Simulation summary

Compound  Symmetry  Case  Functional  Result
monoclinic AlLa<sub>2</sub>SrO  P2/m  B substituting for O (BO), sublattice concentration 1/6  r²SCAN+D4  density of states within about 0.4 eV of the Fermi level 0.542 states/eV per atom
rhombohedral In<sub>2</sub>Au<sub>4</sub>ScLa  R-3m  Pd substituting for Au (PdAu) (14-fold site), sublattice concentration 1/16  HISS  density of states within about 0.4 eV of the Fermi level 0.372 states/eV per atom
MgFe2  Fd-3m  Cu substituting for Mg, 1 in 8  DFT-HSE06  density of states within about 0.4 eV of the Fermi level 0.446 states/eV per atom; spin polarisation near the Fermi level -43.55 %; net spin moment of the cell 41.35 μB; largest spin moment on one atom 2.854 μB
tetragonal Rh<sub>9</sub>IrTi<sub>2</sub>  P4/mmm  neutral antisite Rh on the Ir sublattice (RhIr), 48-atom simulation cell  OFR2  density of states within about 0.4 eV of the Fermi level 0.925 states/eV per atom